r2SCAN gives Hf₃SnO₂ (space group C2/m, No. 12) an average Sn-site bond length (3 nearest neighbors) of 2.595 Å.
PBEsol predicts that SnSiO3 (space group R3m) (remark: doubtful) has an average Sn-site bond length (3 nearest neighbors) of 2.451 Å.